[r²SCAN+U] CsCuFeF6 in P-1, No. 2: theoretical VBM–CBM gap = 2.70 eV
[r2SCAN meta-GGA] Ta6NbPd in Cmmm, No. 65: density of states at the Fermi level with spin-orbit coupling = 0.82 per eV per atom